Simulation summary

According to RPBE, a single Cu adatom at an A step (with a square microfacet) of Pt(111) (remark: the same calculation in r2SCAN+rVV10 missed its lab check on metal adatoms) has an E_ads at the step foot (vs. free atom, negative = bound) of -3.328 eV.

According to r²SCAN+rVV10, a single Cu adatom at a B step (with a triangular microfacet), with Ti in every second site of its edge, of Cu(111) (remark: this method missed its lab check on metal adatoms; the slab's magnetism may be an artefact; the added element's arrangement is assumed) has an E_ads at the step foot (vs. free atom, negative = bound) of -3.929 eV.